Bi8NiGe7Se20 (P3m1) | r2SCAN+rVV10 | mass density: 6.85 g/cm³ | energy relative to competing phases: 58 meV atom⁻¹ | cohesive energy Ec: 3.30 eV atom⁻¹